Computed values

## GaP subjected to +0.45% strain with Mg impurities at a density of 1×10¹³ cm⁻³
effective-mass theory with HSE06 parameters and dopant level results
remark: the next with an even envelope
spacing to the next energy level: 25.9 meV

## MgTiO<sub>2</sub> (P6<sub>3</sub>/mmc, hexagonal), (0001) slab
r²SCAN results
specific surface energy: 2.18 J/m²

## NaYGa<sub>2</sub>Br<sub>6</sub> (P2<sub>1</sub>/c, monoclinic)
HSE06 results
calculated smallest valence-to-conduction band separation at the same k-point: 4.13 eV

## K<sub>3</sub>Ir<sub>4</sub>As<sub>4</sub> (I-43m, cubic)
r2SCAN+rVV10 results
magnetization M: 0.00 Bohr magnetons per atom

## KThPt<sub>2</sub> (Pmmn, orthorhombic)
r2SCAN+rVV10 results
magnetization M: 0.00 Bohr magnetons per atom

## SrZnOSe (P6<sub>3</sub>mc, hexagonal)
r²SCAN results
V/N: 20.7 Å³/atom

## YFeC<sub>2</sub> (Amm2, orthorhombic)
r²SCAN results
largest atomic magnetic moment: 1.80 μ_B
saturation magnetic polarisation J<sub>s</sub>: 0.00 T
absolute value of the spin polarization at E<sub>F</sub>: 0.0 %
min(E<sub>non</sub>-FM) − E<sub>FM</sub>: -29 meV per magnetic atom

## RbIr2As2 (I4/mmm)
r²SCAN results
theoretical density: 9.04 g/cm3
cohesion energy: 4.69 eV/atom
Fermi-level density of states: 0.25 per eV per atom

## Si: silicon with 3 O added and 1 Si removed, structure 662f5d
PBEsol results
E − E<sub>start</sub>: 0.23 eV

## vacancy-ordered layered perovskite caesium bismuth bromide
r2SCAN+rVV10 results
magnetization M: 0.00 Bohr magnetons per atom

## Ni2Si (I4/mmm)
PBE results
theoretical density: 7.31 g/cm3
E<sub>compound</sub> − E<sub>competing</sub> phases: 118 meV atom⁻¹
cohesion energy: 5.12 eV/atom
Fermi-level density of states: 0.46 per eV per atom
measured: Ni2Si (Pnma): density 7.2 g/cm³ (290 K)

## BaLa<sub>2</sub>O<sub>2</sub>F<sub>4</sub> (P-3m1, trigonal)
r2SCAN+rVV10 results
calculated smallest valence-to-conduction band separation at the same k-point: 4.65 eV

## WS<sub>2</sub> grown in a hydrogen ambient (10^−3.5 bar, 600 °C, anion share 0.3) with Ta at a doping level of 10^20.4 cm⁻³ and given a post-growth anneal at 425 °C
HSE06 defect energies with mass action results
remark: hydrogen from H2 or its compound with the anion, whichever gives it the lower chemical potential
log10 of the free hole concentration p in cm⁻³: 19.75
chemical-potential supersaturation: -0.0795 eV

## tetragonal SmNi2Sb2 (samarium nickel antimonide) (P4/nmm)
r²SCAN results
remark: 4f moments left out
magnetization M: 0.00 Bohr magnetons per atom

## Pr<sub>2</sub>Ni<sub>2</sub>In (P4/mbm, tetragonal), (221) slab, treated as non-magnetic
r²SCAN results
specific surface energy: 1.12 J/m²

## NaAgSc<sub>2</sub>O<sub>4</sub> (P-3m1, trigonal)
HSE06 results
formation energy: -2.68 eV/atom